Task: estimate the PBEsol result for zirconium on the indium site in zinc-blende indium phosphide in #216 (defect charge of +1).
Answer: on-site force constant of Zr (in any direction) 12.7 eV/Å²

Task: estimate the r²SCAN + Landauer transport result for Co substituting for Si at the Σ11 (113)[1-10] symmetric tilt grain boundary in fluorite CoSi2 (solute coverage of 2.13 nm⁻²) (remark: this method missed its lab check on pure metals' clean boundaries; what a magnetic solute adds depends strongly on the functional; the functionals differ on the solute's moment; may not be converged).
Answer: specific resistance of one spin channel alone (spin up) 2.94 fΩ m² and specific resistance of one spin channel alone (spin down) 3.21 fΩ m²

Task: estimate the PBE0-D3(BJ) result for gaseous Bi(vinyl)3.
Answer: Bi-C distance (centre to ligand) 2.235 Å, intrinsic atomic orbital charge on the central Bi 0.72 e and Bader charge on the central Bi 1.01 e

Task: estimate the RPBE on r²SCAN geometries result for Mn in solid solution in cubic scandium trialuminide in #221 (rich limits from the elemental reference phases or the onset of spontaneous vacancy formation, neglecting secondary compound phases) (remark: the same calculation in r2SCAN missed its lab check).
Answer: equilibrium activation energy of diffusion by Al vacancies, from its most stable site (Al-rich) 2.92 eV and equilibrium activation energy of diffusion by Al vacancies, from its most stable site (Sc-rich) 1.94 eV

Task: estimate the transition-state theory on rev-vdW-DF2//r²SCAN+rVV10 result for the reaction Ru(EtCp)2 → C14H17Ru* + H* (by C-H scission; Ru(EtCp)2 = bis(ethylcyclopentadienyl)ruthenium) at a full inhibitor layer of aniline (bound by aniline → C6H6N* + ½ H2; 2.6 per nm²) on bare molybdenum(110) (cell footprint 1.54 nm², gas pressure set to 10 Pa) (remark: not checked against measurements; an unconfirmed saddle; with estimated vibrations).
Answer: Arrhenius activation energy of the reaction from the adsorbed state (250 °C) 2.25 eV, log10 of the rate constant of the reaction from the adsorbed state in s⁻¹ (250 °C) -8.8 and log10 of the reaction probability per collision (250 °C) -21.5

Task: estimate the ωB97M-V with measured sublimation enthalpies result for the reaction IrCp(CO)2(g) + 5/6 O3(g) → Ir(s) + 5/6 CpH(g) + 17/6 CO(g) + 5/6 O2(g) (remark: this method missed its lab check).
Answer: reaction enthalpy at 298 K -2.00 eV

Task: estimate the ωB97X-D3(BJ) result for an intermediate local minimum on the PES of the gas-phase insertion RhCl(CO)2 + SiH2 → Rh(SiH2Cl)(CO)2 (off-path singlet with both the original and the newly formed bonds).
Answer: entropy at 298 K and 1 bar relative to the separated reactants -157.6 J/(mol K), Rh-H distance (additional bond between the two reactants) 1.72 Å, Rh-H Mayer bond order (additional bond between the two reactants) 0.41 and total Hirshfeld charge on the first reactant's atoms 0.09 e

Q: What does HSE06 on r²SCAN geometries give for an O atom (neighbours Ga at 1.84 Å (which has 4 O), Ga at 1.88 Å (4 O), In at 2.29 Å (6 O), Zn at 2.39 Å (5 O); 3.27 Å from the defect) at interstitial H (charge -1; as H on metal; nearest metals Ga at 1.5 Å, Zn at 2.3 Å, Ga at 2.5 Å, Ga at 2.9 Å and Zn at 3.0 Å) in amorphous InGaZnO4 (remark: such values missed their lab check; a learned potential made the glass; the structure isn't a minimum in HSE06; usually not the lowest form at this charge; the sign means little, as η is near 1)?
A: The quadrupole coupling C_Q of ¹⁷O is -3.72 MHz and the field-gradient asymmetry η is 0.91.

Task: estimate the rev-vdW-DF2 result for the reaction CHCHCHCCH* → CHCHCH* + CHC* on Al-terminated RuAl(100) (remark: not checked against measurements).
Answer: reaction energy (each species adsorbed separately) 0.59 eV

Task: estimate the RPBE//rev-vdW-DF2 result for the reaction Ru(PF3)5* → Ru(PF3)4* + PF3* on Ru(0001) precovered with 7.5 O per nm² (1.59 nm² cell) (remark: the clean surface's cell may differ in width; the clean surface's value is doubtful).
Answer: energy of the transition state less that on the clean surface, both relative to the gas 0.40 eV

Q: What does B2GP-PLYP-D3(BJ)//ωB97X-D3(BJ) give for the Br-loss channel forming MoBr2⁻ in DEA to gaseous MoBr3 (remark: not checked against measurements)?
A: The thermochemical threshold energy at 0 K is 0.86 eV.

Q: What does r²SCAN on HSE06 geometries give for the complex formed by an oxygen vacancy and aluminum on the hafnium site in monoclinic HZO in #7 (polar orthorhombic phase, Hf and Zr in alternate (001) planes, charge +2, spin 1/2, on the O site with 2 Hf and 2 Zr at a mean 2.19 Å, about C1 symmetry, nucleus: O with 1 Al at 1.94 Å, 1 Zr at 2.36 Å and 1 Hf at 2.50 Å, with the most spin)?
A: The quadrupole coupling eQVzz/h of ¹⁷O is -11.1 MHz and the net spin on the atom (in its Voronoi cell) is 0.692 electrons.

Task: estimate the PBE0-D3(BJ) on r²SCAN+rVV10 geometries result for the reaction Si-O + NH3 → Si-NH2 + H-O of one molecule with one Si-O bond in amorphous MgSiO3 (mean over 3 typical bonds) (remark: barely checked against measurements; a learned potential made the glass; probably about 0.2 eV too low, to judge by coupled cluster on molecules; the search is unsure in glasses with a metal; at some sites the attacked bond doesn't fully break; includes the molecule's move from another atom, where it may react more easily).
Answer: activation barrier (from the molecule's lowest state beside the bond) 2.34 eV

Task: estimate the r²SCAN+rVV10 result for the etch step (*Ge)SiCl3 + *Ge-Cl → *Ge-*Ge + SiCl4(g), where the two that stay were already bonded before the step (SiCl4 leaving, with a neighbour's Cl; once the site has reacted with 2 HCl) on Cl-covered Si0.5Ge0.5(100) surface (2×1, 1 Cl on each dimer atom) (four-coordinate Si site, Si-Cl = 2.03/2.03/2.04 Å and Si-Ge = 2.43 Å in the initial state, 2.43 Å bond dissociates, 1.22 nm² periodic cell) (remark: includes the strain of a crowded layer; may include the relief of strain in an etched pit; one random arrangement of the alloy).
Answer: change in the cell's outward dipole (after the step, with any gaseous product gone, from the surface before the step) 0.13 e Å

Q: What does r2SCAN give for a near-interfacial As DB site (backed by one In and two Ga) with fluorine added to it in the Al2O3/In0.5Ga0.5As(110) heterostructure (in In0.5Ga0.5As, 1.0 Å from interface 2 (lower (110) face of In0.5Ga0.5As, against Al2O3)) (remark: one site in one model; one charge is only metastable; a lower structure may be missing; the passivant also bonds to other atoms; the passivant doesn't stay bonded at the defect; the defect moves or rebonds away from this site; its depth differs with its charge; the same calculation in HSE06 missed its lab check)?
A: The transition level above valence band of In0.5Ga0.5As (0/-1) is -0.04 eV.

Q: What does PBEsol + Boltzmann transport with a constant mean free path give for orthorhombic Co1 Ge2 Lu1 in #63 (structure optimized with r2SCAN, axes chosen so that b > c > a) (remark: the same calculation in r2SCAN missed its lab check; so anisotropic that a polycrystal's value can lie far from the mean)?
A: The apparent carrier density from the size of the mean Hall coefficient at 295 K is 3.81 ×10²² cm⁻³ and the Hall mobility at 295 K per nm of mean free path is 1.29 cm²/(V s).

Q: What does r2SCAN give for Al on Cd's site in zinc-blende CdS in F-43m?
A: The Bader charge of the Al atom (defect charge +1) is 2.36 e.

Task: estimate the ωB97M-V//ωB97X-D3(BJ) result for the gas-phase dissociative electron attachment e⁻ + C2H3F → CH2=CF⁻ + H (parent molecule: fluoroethylene) (remark: not checked against measurements).
Answer: thermochemical threshold energy at 0 K 3.22 eV

Task: estimate the HSE06 result for interstitial O in amorphous In-Ga-Zn oxide (In:Ga:Zn = 1:4:1) (at a site where it rests at charge 0 as a peroxide ion, with O bonded to Ga at 1.92 Å, Ga at 1.95 Å, and O bonded to Ga at 2.03 Å, Zn at 2.06 Å) (remark: a learned potential made the glass; not checked against measurements, and a related check on crystals missed; a single hole may be bound too weakly; one site in one model).
Answer: effective correlation energy U -0.61 eV

Q: What does ωB97M-V//ωB97X-D3(BJ) give for gaseous Si(OH)(OtBu) (name: (tert-butoxo)(hydroxo)silicon)?
A: The Si 3s share of the orbital emptied by vertical ionization is 42 %, the Si 3p share of the orbital emptied by vertical ionization is 28 %, the O 2p share of the orbital emptied by vertical ionization is 20 % and the root-mean-square radius of the orbital emptied by vertical ionization is 1.7 Å.

Q: What does r²SCAN-D4//ωB97X-D3(BJ) give for the gas-phase dissociative ionization e⁻ + BBr2I → BBrI + Br⁺ + 2 e⁻ (remark: not checked against measurements)?
A: The thermochemical threshold energy at 0 K is 15.90 eV.

Task: estimate the HSE06 on r²SCAN geometries result for an O atom (bonded to 4 Zn; 3.21 Å from the defect) at interstitial H (charge +1; as a hydroxyl; nearest metals Zn at 2.2 Å, Zn at 2.4 Å, Zn at 2.4 Å, Ga at 2.6 Å and Zn at 2.8 Å) in amorphous In-Ga-Zn-O (In:Ga:Zn = 1:3:6) (remark: such values missed their lab check; a learned potential made the glass; includes a lasting rearrangement of the glass; the sign means little, as η is near 1).
Answer: quadrupole coupling C_Q of ¹⁷O 2.30 MHz

Q: What does rev-vdW-DF2//r²SCAN+rVV10 give for the reaction O-H* + Ru(tmm)(CO)3 → O-Ru(CO)3(tmm·H)* (Ru(tmm)(CO)3 = tricarbonyl(trimethylenemethane)ruthenium) at a full inhibitor layer of (dimethylamino)trimethylsilane (bound by SiMe3(NMe2) + H* → SiC3H9* + C2H7N; 2.8 per nm²) on Cu2O(100) slab with 5.6 bridge-bonded OH per nm² (native Cu oxide model) (simulation cell cross-section 1.43 nm²) (remark: not checked against measurements; from a constrained structure, not a true saddle)?
A: The transition-state energy (relative to the separated reactants) is 3.77 eV, the activation barrier (from the adsorbed state) is 4.05 eV and the shift of the transition-state energy by the inhibitor (inhibited less uninhibited surface, each at its best site) is 3.38 eV.

Task: estimate the transition-state theory on optB88-vdW//r²SCAN+rVV10 result for the reaction O-H* + MoF6 → O-MoF5* + HF at a full inhibitor layer of (dimethylamino)trimethylsilane (bound by SiMe3(NMe2) + H* → SiC3H9* + C2H7N; 2.8 per nm²), less one molecule per cell, on amorphous SiO2 surface with an OH density of 4.1 nm⁻² (cell footprint 1.45 nm², gas pressure set to 10 Pa) (remark: not checked against measurements; one patch of a glass that a learned potential made; the slab has a lower form; with estimated vibrations).
Answer: Arrhenius activation energy of the reaction from the adsorbed state (400 °C) 1.02 eV, log10 of the rate constant of the reaction from the adsorbed state in s⁻¹ (400 °C) 3.6, log10 of the reverse rate constant in s⁻¹ (400 °C) 6.6 and log10 of the reaction probability per collision (400 °C) -8.9